Relaxed structures from a DFT study of these cases:
- an O vacancy with added H near the interface of HfO2/SiO2 on Si(001) (model 2)
- an O vacancy near the interface of HfO2/SiO2 on Si(001) (model 2)

They can include metastable forms and reference structures, such as a clean host or a free molecule. Learned potentials proposed many of the starting structures, and made any amorphous part.

A periodic cell (H5Hf33O129Si122, net moment 1 μB), relaxed in r2SCAN:
289
Lattice="10.8885 0 0 0 10.8885 0 -0.2638 -0.329 39.0348" pbc="T T T"
O 7.965 8.025 0.197
O 2.76 8.104 0.254
O 2.678 2.614 0.354
Si 7.373 1.667 0.635
Si 1.671 6.928 0.593
Si 9.039 9.213 0.561
Si 1.586 1.463 0.741
Si 8.99 3.48 0.721
Si 6.85 6.92 0.672
Si 3.859 9.23 0.739
Si 3.756 3.751 0.807
Si 10.796 8.062 1.735
Si 5.481 2.565 1.856
Si 8.043 5.281 1.907
Si 10.787 2.578 1.964
Si 2.689 10.77 2.042
Si 8.111 10.801 2.044
Si 2.633 5.354 2.078
Si 5.384 8.076 2.08
Si 9.477 6.683 3.204
Si 4.108 1.25 3.317
Si 6.71 3.963 3.324
Si 1.234 9.384 3.264
Si 9.533 1.195 3.395
Si 1.22 3.989 3.355
Si 4.039 6.677 3.407
Si 6.714 9.48 3.402
Si 2.682 2.625 4.644
Si 8.132 8.053 4.635
Si 8.114 2.604 4.668
Si 5.385 5.302 4.734
Si 10.777 5.366 4.692
Si 2.622 8.06 4.665
Si -0.028 10.727 4.732
Si 5.366 10.804 4.771
Si 1.343 1.243 6.03
Si 1.284 6.708 6.046
Si 6.766 6.696 6.029
Si 6.76 1.277 6.074
Si 4.007 3.966 6.078
Si 9.442 3.979 6.051
Si 3.976 9.413 6.06
Si 9.466 9.393 6.066
Si -0.042 2.61 7.374
Si 5.402 2.63 7.435
Si 8.097 5.343 7.418
Si 2.649 5.356 7.411
Si 5.373 8.045 7.385
Si 10.834 8.054 7.432
Si 2.655 10.783 7.436
Si 8.107 10.783 7.413
Si 6.735 9.403 8.748
Si 4.038 1.252 8.763
Si 9.479 1.268 8.76
Si 1.294 3.985 8.754
Si 6.753 4.003 8.813
Si 4.018 6.706 8.79
Si 9.468 6.691 8.774
Si 1.287 9.43 8.807
Si 2.686 2.641 10.087
Si 10.809 5.322 10.13
Si 8.104 8.055 10.116
Si 5.392 10.771 10.105
Si 8.168 2.66 10.152
Si 5.378 5.355 10.172
Si 2.663 8.076 10.169
Si 10.783 10.779 10.151
Si 6.788 1.245 11.413
Si 1.282 1.313 11.402
Si 4.029 3.959 11.513
Si 1.255 6.685 11.482
Si 6.779 6.711 11.516
Si 9.41 9.405 11.53
Si 4.046 9.454 11.517
Si 9.507 4.019 11.601
Si 2.619 -0.004 12.752
Si 5.471 2.567 12.794
Si 2.618 5.329 12.828
Si 8.059 -0.07 12.871
Si 0.061 2.642 12.898
Si 10.754 8.006 12.873
Si 5.467 8.112 12.864
Si 8.095 5.375 12.969
Si 1.268 9.475 14.038
Si 3.995 1.323 14.129
Si 4.066 6.682 14.068
Si 9.518 1.265 14.154
Si 6.759 3.892 14.27
Si 6.688 9.541 14.344
Si 1.401 3.985 14.376
Si 9.406 6.749 14.425
Si 2.808 8.236 15.229
Si 4.99 4.974 15.356
Si 3.426 3.187 15.483
Si 10.674 10.601 15.458
Si 8.395 2.731 15.583
Si 10.566 5.038 15.592
Si 4.871 10.566 15.556
Si 8.31 8.517 15.712
O 3.842 9.325 15.907
O 9.442 3.907 16.011
O 9.549 9.54 16.042
O 1.903 7.404 16.319
H 0.461 0.321 16.638
H 5.297 5.348 16.767
H 0.227 5.43 16.891
O 5.056 0.405 17.014
O 8.007 1.928 16.951
O 3.82 2.753 17.05
O 7.57 8.348 17.187
Si 4.642 1.68 17.938
Si 1.537 7.208 17.869
O -0.076 7.362 18.136
Si 7.588 1.469 18.45
O 2.132 5.736 18.399
O 7.565 10.722 18.503
Si 7.561 9.116 18.621
O 6.065 2.063 18.651
O 3.561 1.395 19.138
O 4.111 7.204 19.113
O 4.029 9.804 19.36
O 8.644 2.017 19.549
O 6.322 8.576 19.536
O 8.844 8.591 19.466
Si 10.276 7.852 19.591
Si 3.087 6.062 19.676
Si 4.754 8.459 19.885
Si 3.596 0.211 20.206
O 4.081 4.939 20.252
O 0.513 8.698 20.318
O 9.911 6.521 20.508
O 10.482 3.73 20.582
O 6.695 5.735 20.72
Si 9.648 2.333 20.811
O 2.035 6.494 20.873
O 10.714 1.071 20.984
O 2.197 10.689 20.961
Si 5.361 4.998 21.259
O 4.594 0.555 21.415
O 4.22 8.312 21.429
Hf 8.201 6.632 21.637
O 5.592 3.463 21.675
Hf 1.941 8.432 21.701
Hf 0.218 5.195 21.82
O 6.996 10.41 21.777
Si 0.988 0.47 21.928
O 8.776 2.364 22.188
O 9.074 8.567 22.272
Si 5.656 0.13 22.518
O 6.777 7.864 22.61
Si 7.661 9.256 22.71
O 0.652 9.943 22.701
O 9.131 5.378 22.752
O 5.023 5.659 22.769
O 1.622 1.526 22.929
O 0.548 7.266 22.95
O -0.036 3.7 23.095
O 2.025 4.957 23.114
O 6.011 1.408 23.469
O 2.877 8.123 23.516
Hf 5.385 3.479 23.609
Hf 4.885 7.658 23.61
O 5.312 9.883 23.652
Hf 9.089 3.26 23.924
Hf 10.374 8.769 24.029
Hf 1.594 3.136 24.127
O 8.009 9.894 24.161
O 3.661 2.758 24.315
O 7.177 3.923 24.27
Hf 1.946 6.486 24.462
O 8.946 7.625 24.96
Hf 6.648 0.34 25.245
O -0.148 2.347 25.205
O 3.8 6.487 25.172
O 8.247 1.791 25.259
O 6.122 7.466 25.26
O 0.64 5.157 25.356
O 0.023 10.175 25.425
O 0.65 7.758 25.603
O 5.206 4.331 25.858
O 9.079 4.424 25.909
O 2.026 3.275 26.147
Hf 9.965 6.273 26.13
O 5.812 1.914 26.153
Hf 9.788 0.772 26.295
Hf 3.91 2.705 26.42
Hf 7.155 3.556 26.398
Hf 7.519 8.509 26.388
O 5.671 9.993 26.442
O 8.188 10.444 26.58
Hf 5.164 6.256 26.753
Hf 0.206 3.648 27.027
O 3.088 8.747 27.223
Hf 1.187 9.367 27.154
O 3.336 0.933 27.271
O 6.837 5.193 27.526
O 8.971 7.518 27.464
O 9.718 2.268 27.686
O 6.292 7.734 27.811
O 0.069 0.009 27.886
O 10.693 5.481 27.872
Hf 4.475 10.091 28.138
O 7.227 2.756 28.303
O 3.863 3.468 28.322
O 3.828 6.168 28.252
O 1.102 2.68 28.537
O 0.741 7.952 28.47
O 6.455 10.091 29.07
Hf 2.891 1.857 29.183
O 2.318 9.99 29.208
Hf 9.917 7.077 29.293
Hf 2.716 7.683 29.277
O 4.595 0.8 29.454
Hf 10.511 1.33 29.452
Hf 7.159 4.455 29.519
Hf 6.594 1.236 29.581
O 4.462 8.57 29.638
O 8.608 0.733 29.658
O 8.864 5.402 29.749
Hf 6.417 8.1 29.845
Hf 4.128 4.755 30.007
O 5.933 6.005 29.986
O 8.554 8.395 30.062
O 5.639 3.168 30.262
O 1.506 1.21 30.498
O 2.712 6.007 30.534
O 2.892 3.248 30.813
O 10.502 10.438 30.805
O 10.49 2.802 31.042
O -0.166 6.392 30.998
O 1.807 8.186 31.095
Hf 1.633 10.154 31.198
Hf 8.522 10.278 31.251
O 7.841 3.76 31.365
O 6.986 1.07 31.52
Hf 9.693 4.672 31.57
O 6.785 9.138 31.664
Hf 1.381 2.691 32.029
O 4.948 4.734 32.138
O 3.381 10.341 32.073
Hf 6.126 2.852 32.317
Hf 1.539 6.493 32.264
O 0.791 4.546 32.496
O 5.335 7.426 32.638
O 1.135 0.717 32.924
O 4.642 1.619 32.856
Si 6.181 8.726 33.126
Si 4.732 5.993 33.174
O 8.853 10.331 33.222
Si 4.192 0.134 33.278
O 9.005 5.351 33.277
O 3.161 6.199 33.385
O 0.561 7.588 33.587
O 5.343 9.968 33.738
O 6.548 3.301 34.185
O 7.398 8.42 34.164
Si 1.683 0.911 34.439
O 1.609 2.609 34.387
O 5.616 5.748 34.494
O 3.169 0.33 34.565
Si 8.543 9.528 34.597
Si 9.25 5.129 34.848
O 10.21 3.807 35.004
Si 0.029 7.639 35.094
Si 6.401 4.526 35.207
O 9.908 8.903 35.229
Si 0.823 3.569 35.528
O 10.03 6.356 35.522
O 0.772 0.397 35.657
O 7.886 4.952 35.684
O 1.646 4.912 35.761
O 7.903 10.402 35.824
O 1.33 7.551 36.098
O 5.501 4.262 36.523
Si 1.947 6.184 36.739
O 0.76 2.674 36.871
O 3.567 6.207 36.914
Si 0.245 1.139 37.01
O 9.532 1.104 37.087
Si 8.358 0.001 37.294
Si 4.7 5.217 37.548
O 7.134 0.707 38.118
O 1.178 5.906 38.158
O 9.006 9.675 38.178
O 0.859 0.477 38.343
H 9.107 3.536 38.37
O 5.774 6.1 38.38
O 3.936 4.169 38.486
H 4.224 9.497 38.566

A periodic cell (H5Hf33O129Si122, charge +1), relaxed in r2SCAN:
289
Lattice="10.8885 0 0 0 10.8885 0 -0.2638 -0.329 39.0348" pbc="T T T"
O 7.965 8.019 0.205
O 2.76 8.102 0.258
O 2.678 2.61 0.36
Si 7.374 1.661 0.631
Si 1.673 6.923 0.587
Si 9.039 9.208 0.558
Si 1.586 1.458 0.736
Si 8.99 3.476 0.718
Si 6.848 6.913 0.671
Si 3.86 9.226 0.737
Si 3.759 3.747 0.802
Si 10.797 8.057 1.732
Si 5.482 2.56 1.854
Si 8.042 5.275 1.908
Si 10.786 2.573 1.962
Si 2.687 10.765 2.041
Si 8.112 10.797 2.043
Si 2.635 5.35 2.074
Si 5.384 8.071 2.081
Si 9.478 6.679 3.201
Si 4.108 1.246 3.314
Si 1.22 3.985 3.349
Si 6.71 3.958 3.325
Si 1.234 9.378 3.264
Si 9.533 1.192 3.394
Si 4.037 6.673 3.408
Si 6.714 9.476 3.4
Si 2.681 2.62 4.64
Si 8.132 8.049 4.631
Si 8.114 2.6 4.669
Si 5.384 5.298 4.734
Si 10.778 5.361 4.688
Si 2.621 8.055 4.668
Si -0.028 10.722 4.731
Si 5.366 10.8 4.769
Si 1.344 1.24 6.027
Si 9.445 3.977 6.05
Si 1.282 6.7 6.047
Si 6.766 6.694 6.026
Si 6.758 1.272 6.074
Si 4.006 3.96 6.076
Si 3.977 9.41 6.061
Si 9.464 9.387 6.065
Si -0.039 2.607 7.372
Si 5.399 2.624 7.435
Si 2.648 5.348 7.413
Si 8.098 5.342 7.416
Si 5.376 8.043 7.386
Si 10.829 8.047 7.431
Si 2.656 10.782 7.435
Si 8.104 10.775 7.413
Si 4.038 1.248 8.77
Si 9.478 1.264 8.752
Si 1.297 3.975 8.761
Si 6.752 4.002 8.805
Si 4.019 6.703 8.787
Si 9.46 6.691 8.781
Si 1.287 9.423 8.798
Si 6.732 9.401 8.757
Si 2.69 2.633 10.104
Si 8.161 2.651 10.14
Si 10.809 5.32 10.127
Si 8.099 8.055 10.133
Si 5.388 10.767 10.117
Si 10.781 10.771 10.138
Si 5.379 5.352 10.167
Si 2.666 8.077 10.163
Si 6.787 1.247 11.417
Si 1.289 1.276 11.401
Si 4.044 3.959 11.519
Si 1.259 6.687 11.473
Si 6.756 6.715 11.527
Si 4.04 9.447 11.529
Si 9.412 9.418 11.534
Si 9.502 4.009 11.582
Si 2.611 -0.032 12.784
Si 5.48 2.565 12.811
Si 2.636 5.347 12.818
Si 8.057 -0.061 12.879
Si 0.041 2.604 12.867
Si 10.78 8.028 12.862
Si 5.439 8.107 12.896
Si 8.077 5.352 12.953
Si 3.995 1.315 14.133
Si 4.033 6.691 14.132
Si 1.272 9.454 14.109
Si 9.517 1.266 14.177
Si 1.445 3.919 14.299
Si 6.764 3.894 14.3
Si 6.673 9.559 14.342
Si 9.358 6.809 14.365
Si 10.51 4.99 15.273
Si 4.994 4.982 15.381
Si 2.798 8.234 15.361
Si 3.453 3.178 15.496
Si 10.666 10.602 15.491
Si 8.413 2.742 15.617
Si 4.869 10.581 15.585
Si 8.279 8.544 15.716
O 9.499 3.952 16.012
O 3.856 9.335 15.958
O 9.541 9.528 16.059
H 0.521 5.421 16.629
O 1.964 7.5 16.584
H 0.437 0.327 16.677
H 5.285 5.336 16.799
O 5.051 0.444 17.023
O 8.052 1.952 16.988
O 3.824 2.775 17.063
O 7.535 8.332 17.164
Si 1.152 6.502 17.511
Si 4.644 1.707 17.969
O 10.745 7.166 18.163
O 2.093 5.578 18.436
Si 7.593 1.454 18.475
O 7.529 10.703 18.49
Si 7.53 9.09 18.612
O 6.08 2.077 18.656
O 3.82 7.386 19.01
O 3.561 1.475 19.172
O 4.095 9.924 19.342
O 8.858 8.589 19.396
O 6.26 8.5 19.458
O 8.647 1.99 19.568
Si 10.264 7.811 19.594
Si 3.036 6.12 19.664
Si 4.681 8.502 19.822
Si 3.588 0.272 20.229
O 4.165 5.121 20.194
O 0.572 8.659 20.191
O 10.448 3.772 20.555
O 9.883 6.53 20.562
Si 9.638 2.368 20.831
O 6.761 5.724 20.782
O 1.97 6.47 20.853
O 2.177 10.709 20.928
O 10.715 1.118 21.014
Si 5.373 5.066 21.286
O 4.177 8.319 21.366
O 4.55 0.599 21.467
O 5.498 3.512 21.673
Hf 1.91 8.437 21.702
O 6.956 10.394 21.694
Hf 0.236 5.189 21.844
Hf 8.224 6.614 21.758
Si 0.991 0.485 21.931
O 8.743 2.418 22.188
O 9.082 8.566 22.212
Si 5.665 0.141 22.5
O 6.795 7.899 22.641
Si 7.689 9.295 22.651
O 0.634 9.936 22.652
O 5.03 5.736 22.776
O 9.206 5.37 22.858
O 0.544 7.294 22.944
O 1.657 1.491 22.957
O 0.005 3.619 23.03
O 2.024 4.973 23.118
O 6.073 1.418 23.426
O 2.89 8.135 23.495
Hf 5.403 3.43 23.615
Hf 4.897 7.674 23.636
O 5.358 9.909 23.66
Hf 9.124 3.293 23.933
Hf 10.345 8.818 24.045
O 8.126 10.01 24.036
Hf 1.619 3.136 24.123
O 3.67 2.733 24.307
O 7.191 3.941 24.251
Hf 1.937 6.514 24.466
O 8.923 7.677 24.968
Hf 6.697 0.338 25.214
O -0.123 2.373 25.211
O 3.791 6.51 25.178
O 8.268 1.815 25.259
O 0.611 5.175 25.32
O 6.124 7.468 25.285
O 0.062 10.213 25.409
O 0.635 7.782 25.595
O 5.203 4.325 25.842
O 9.074 4.438 25.912
O 5.819 1.915 26.077
O 2.053 3.329 26.137
Hf 9.95 6.293 26.119
Hf 9.809 0.792 26.288
Hf 3.915 2.684 26.419
Hf 7.157 3.561 26.384
O 5.714 9.996 26.435
Hf 7.477 8.506 26.458
O 8.22 10.427 26.521
Hf 5.145 6.238 26.76
Hf 0.223 3.67 27.025
O 3.339 0.908 27.245
O 3.102 8.724 27.23
Hf 1.21 9.391 27.166
O 6.829 5.19 27.521
O 8.943 7.498 27.48
O 9.727 2.289 27.681
O 6.238 7.724 27.846
O 0.067 0.02 27.88
O -0.176 5.507 27.851
Hf 4.499 10.061 28.134
O 7.212 2.743 28.279
O 3.876 3.428 28.322
O 3.813 6.135 28.253
O 1.12 2.673 28.517
O 0.735 7.973 28.467
O 6.465 10.062 29.069
Hf 2.885 1.811 29.172
O 2.319 10.019 29.185
Hf 9.915 7.079 29.297
Hf 2.713 7.659 29.27
O 4.609 0.779 29.428
Hf 10.505 1.338 29.446
Hf 7.163 4.442 29.511
O 8.609 0.72 29.631
Hf 6.6 1.225 29.57
O 8.876 5.385 29.73
O 4.445 8.56 29.657
Hf 6.393 8.072 29.897
Hf 4.123 4.718 30.008
O 5.929 5.978 29.988
O 8.533 8.371 30.078
O 5.65 3.146 30.259
O 1.489 1.205 30.493
O 2.709 5.986 30.529
O 2.898 3.213 30.809
O 10.496 10.429 30.793
O 10.487 2.803 31.033
O -0.168 6.393 30.998
O 1.808 8.18 31.078
Hf 1.624 10.149 31.19
Hf 8.518 10.275 31.245
O 7.844 3.76 31.36
O 7.009 1.064 31.508
Hf 9.694 4.672 31.566
O 6.771 9.164 31.671
Hf 1.376 2.683 32.024
O 4.941 4.706 32.135
O 3.373 10.349 32.06
Hf 6.137 2.836 32.317
Hf 1.543 6.49 32.258
O 0.798 4.544 32.487
O 5.382 7.393 32.586
O 1.124 0.709 32.918
O 4.678 1.587 32.87
Si 6.182 8.71 33.126
Si 4.744 5.981 33.154
O 8.855 10.324 33.215
Si 4.188 0.112 33.28
O 9.008 5.352 33.273
O 3.178 6.22 33.365
O 0.572 7.59 33.581
O 5.307 9.916 33.75
O 6.56 3.304 34.18
O 7.403 8.412 34.16
Si 1.673 0.902 34.432
O 1.604 2.601 34.381
O 5.619 5.748 34.482
O 3.158 0.32 34.559
Si 8.547 9.523 34.591
Si 9.254 5.13 34.843
O 10.209 3.805 35
Si 0.036 7.638 35.088
Si 6.407 4.53 35.199
O 9.912 8.899 35.224
Si 0.823 3.564 35.522
O 10.04 6.354 35.516
O 0.762 0.392 35.653
O 7.889 4.959 35.681
O 1.65 4.905 35.756
O 7.906 10.397 35.819
O 1.335 7.548 36.095
O 5.506 4.264 36.516
Si 1.949 6.179 36.732
O 0.759 2.67 36.868
O 3.568 6.202 36.916
Si 0.242 1.136 37.005
O 9.529 1.101 37.095
Si 8.357 -0.005 37.289
Si 4.703 5.212 37.542
O 7.132 0.698 38.118
O 1.18 5.902 38.154
O 9.003 9.669 38.177
O 0.859 0.474 38.34
H 9.11 3.539 38.371
O 5.773 6.094 38.383
O 3.944 4.16 38.483
H 4.228 9.496 38.568

A periodic cell (H5Hf33O129Si122, charge +1), relaxed in r2SCAN:
289
Lattice="10.8885 0 0 0 10.8885 0 -0.2638 -0.329 39.0348" pbc="T T T"
O 7.986 8.032 0.229
O 2.785 8.116 0.284
O 2.704 2.627 0.381
Si 1.694 6.94 0.61
Si 9.061 9.222 0.578
Si 1.61 1.474 0.75
Si 7.401 1.675 0.653
Si 9.016 3.489 0.743
Si 6.866 6.927 0.691
Si 3.784 3.765 0.824
Si 3.886 9.24 0.764
Si 10.82 8.073 1.758
Si 5.508 2.575 1.877
Si 8.065 5.289 1.929
Si 10.813 2.586 1.986
Si 2.659 5.366 2.099
Si 5.408 8.084 2.109
Si 2.711 10.782 2.062
Si 8.139 10.811 2.067
Si 9.502 6.692 3.226
Si 4.134 1.26 3.339
Si 1.26 9.393 3.29
Si 9.56 1.205 3.421
Si 1.248 3.998 3.376
Si 6.738 3.971 3.352
Si 4.062 6.686 3.436
Si 6.742 9.489 3.427
Si 2.71 2.634 4.668
Si 8.143 2.614 4.699
Si 10.805 5.375 4.717
Si 2.648 8.071 4.698
Si 8.16 8.062 4.66
Si 5.413 5.311 4.762
Si 0.001 10.737 4.76
Si 5.392 10.813 4.796
Si 1.375 1.253 6.058
Si 6.786 1.284 6.104
Si 4.036 3.973 6.106
Si 9.475 3.99 6.085
Si 1.31 6.714 6.079
Si 6.796 6.707 6.058
Si 4.007 9.423 6.094
Si 9.493 9.4 6.094
Si -0.005 2.619 7.408
Si 2.68 5.361 7.443
Si 5.407 8.055 7.42
Si 8.134 10.787 7.444
Si 5.429 2.637 7.468
Si 8.129 5.358 7.452
Si -0.03 8.063 7.466
Si 2.687 10.796 7.471
Si 4.071 1.262 8.808
Si 9.512 1.271 8.785
Si 1.335 3.988 8.797
Si 6.783 4.013 8.84
Si 4.051 6.712 8.822
Si 9.492 6.707 8.82
Si 1.317 9.437 8.837
Si 6.766 9.413 8.792
Si 2.727 2.647 10.148
Si 8.2 2.664 10.17
Si -0.04 5.336 10.161
Si 5.411 5.361 10.208
Si 2.697 8.085 10.196
Si 8.129 8.07 10.177
Si 5.422 10.778 10.154
Si 10.813 10.784 10.183
Si 1.317 1.3 11.447
Si 6.831 1.26 11.449
Si 1.298 6.696 11.517
Si 4.081 3.97 11.575
Si 9.542 4.021 11.611
Si 6.787 6.723 11.569
Si 9.448 9.426 11.588
Si 4.069 9.455 11.559
Si 2.641 -0.022 12.811
Si 8.089 -0.041 12.926
Si 5.531 2.565 12.857
Si 0.09 2.651 12.918
Si 2.667 5.359 12.875
Si -0.075 8.023 12.914
Si 5.462 8.112 12.929
Si 8.142 5.374 12.98
Si 1.312 9.459 14.142
Si 4.034 1.308 14.159
Si 9.588 1.282 14.217
Si 4.061 6.707 14.186
Si 6.818 3.938 14.33
Si 1.461 3.955 14.384
Si 9.433 6.747 14.427
Si 6.71 9.548 14.369
Si 5.03 4.988 15.42
Si 2.796 8.224 15.428
Si 3.484 3.182 15.505
Si 10.702 10.589 15.537
Si 8.416 2.716 15.636
Si -0.093 5.201 15.605
Si 4.892 10.555 15.601
Si 8.327 8.506 15.714
O 3.873 9.325 16.004
O 9.56 9.526 16.081
O 9.608 3.966 16.313
O 1.913 7.51 16.612
H 0.456 0.306 16.736
H 5.327 5.324 16.841
O 5.088 0.443 17.024
O 8.07 1.958 17.025
O 3.853 2.781 17.074
O 7.554 8.283 17.149
H 9.696 3.837 17.273
Si 1.01 6.369 17.33
Si 4.645 1.691 17.97
O 10.673 7.078 18.129
O 1.999 5.485 18.304
Si 7.572 1.395 18.496
O 7.515 10.649 18.479
Si 7.494 9.028 18.599
O 6.078 2.046 18.678
O 3.767 7.29 18.88
O 3.534 1.425 19.135
O 4.006 9.851 19.249
O 6.185 8.454 19.39
O 8.787 8.5 19.428
Si 2.954 6.027 19.521
Si 10.225 7.74 19.546
O 8.646 1.924 19.566
Si 4.592 8.419 19.705
O 4.104 5.06 20.106
O 0.513 8.613 20.145
Si 3.562 0.202 20.169
O 10.405 3.713 20.501
O 9.849 6.476 20.543
O 6.715 5.646 20.739
O 1.901 6.379 20.737
Si 9.624 2.307 20.842
O 2.16 10.653 20.891
O 10.707 1.067 21.024
Si 5.304 4.991 21.211
O 4.069 8.215 21.239
O 4.567 0.534 21.365
O 5.443 3.435 21.607
Hf 1.893 8.341 21.603
Hf 8.177 6.552 21.707
Hf 0.212 5.136 21.799
O 6.929 10.341 21.775
Si 0.992 0.415 21.917
O 8.712 2.354 22.185
O 9.019 8.545 22.297
Si 5.562 0.035 22.503
O 6.718 7.79 22.57
O 0.637 9.855 22.615
O 4.964 5.63 22.721
Si 7.581 9.189 22.715
O 9.156 5.298 22.805
O 0.507 7.188 22.881
O 1.657 1.409 22.958
O -0.017 3.548 22.971
O 2.002 4.898 23.065
O 2.819 8.016 23.407
O 5.93 1.303 23.473
O 5.098 9.733 23.503
Hf 5.354 3.427 23.554
Hf 4.833 7.62 23.59
Hf 9.104 3.275 23.912
Hf 10.405 8.71 23.992
Hf 1.588 3.077 24.09
O 7.148 3.871 24.208
O 7.781 9.802 24.199
O 3.647 2.735 24.298
Hf 1.919 6.428 24.421
O 8.937 7.618 24.903
O 8.257 1.801 25.247
O -0.145 2.344 25.183
O 3.749 6.491 25.168
O 6.085 7.452 25.224
Hf 6.673 0.405 25.277
O 0.549 5.122 25.254
O 0.002 10.149 25.374
O 0.65 7.722 25.551
O 5.189 4.361 25.809
O 9.03 4.426 25.88
O 2.021 3.337 26.103
Hf 9.932 6.266 26.095
O 5.795 1.958 26.154
Hf 9.805 0.768 26.282
Hf 7.498 8.53 26.316
Hf 3.894 2.746 26.41
Hf 7.125 3.595 26.37
O 5.663 10.027 26.404
O 8.204 10.456 26.563
Hf 5.14 6.279 26.739
Hf 0.202 3.653 27.002
Hf 1.189 9.364 27.129
O 3.089 8.78 27.187
O 3.334 0.978 27.261
O 8.955 7.534 27.415
O 6.805 5.22 27.503
O 9.728 2.27 27.664
O 10.696 5.49 27.819
O 6.279 7.771 27.763
O 0.085 0.017 27.854
Hf 4.469 10.122 28.115
O 3.817 6.203 28.247
O 7.232 2.788 28.273
O 3.865 3.515 28.305
O 0.742 7.952 28.436
O 1.114 2.694 28.504
O 6.454 10.127 29.032
Hf 2.907 1.903 29.179
O 2.312 9.989 29.189
Hf 9.908 7.101 29.26
Hf 2.715 7.718 29.275
O 4.596 0.825 29.438
Hf 10.521 1.346 29.435
Hf 7.158 4.481 29.497
O 8.613 0.759 29.639
Hf 6.6 1.265 29.559
O 4.469 8.601 29.612
O 8.873 5.415 29.706
Hf 6.429 8.138 29.799
Hf 4.135 4.798 30
O 5.943 6.043 29.962
O 8.562 8.427 30.023
O 5.639 3.196 30.241
O 1.519 1.234 30.48
O 2.722 6.046 30.535
O 2.89 3.289 30.799
O 10.503 10.472 30.792
O 10.498 2.825 31.013
O -0.169 6.416 30.967
O 1.793 8.213 31.086
Hf 1.635 10.18 31.189
Hf 8.522 10.312 31.246
O 7.843 3.788 31.34
O 6.992 1.094 31.5
Hf 9.697 4.695 31.544
O 6.799 9.145 31.64
Hf 1.383 2.717 32.015
O 4.957 4.769 32.12
O 3.385 10.362 32.056
Hf 6.127 2.883 32.301
Hf 1.533 6.516 32.254
O 0.786 4.569 32.478
O 5.323 7.46 32.644
O 4.638 1.652 32.819
O 1.141 0.744 32.915
Si 6.187 8.752 33.108
Si 4.727 6.021 33.167
O 8.852 10.358 33.218
Si 4.2 0.164 33.253
O 9.017 5.361 33.26
O 3.153 6.21 33.372
O 0.569 7.61 33.585
O 5.364 10.011 33.706
O 6.536 3.323 34.173
O 7.4 8.447 34.153
Si 1.695 0.937 34.429
O 1.614 2.634 34.384
O 3.184 0.361 34.545
O 5.604 5.766 34.49
Si 8.547 9.549 34.593
Si 9.256 5.146 34.833
O 10.216 3.826 35.004
Si 0.034 7.658 35.092
Si 6.399 4.549 35.197
O 9.914 8.923 35.223
Si 0.829 3.588 35.528
O 10.032 6.374 35.51
O 0.796 0.416 35.656
O 7.888 4.971 35.663
O 1.652 4.928 35.774
O 7.915 10.413 35.835
O 1.33 7.565 36.105
O 5.515 4.289 36.528
Si 1.953 6.202 36.747
O 0.769 2.691 36.873
O 3.573 6.223 36.935
Si 0.267 1.153 37.011
O 9.555 1.104 37.102
Si 8.378 0.005 37.303
Si 4.714 5.236 37.557
O 7.161 0.714 38.141
O 1.192 5.928 38.175
O 9.022 9.679 38.194
O 0.887 0.498 38.35
H 9.139 3.548 38.395
O 5.785 6.116 38.401
O 3.964 4.181 38.505
H 4.256 9.507 38.595
